Simulation summary

Calculations on La2O2(OH)F in P1 with r2SCAN+rVV10 yield an average volume per atom of 14.8 Å3/atom.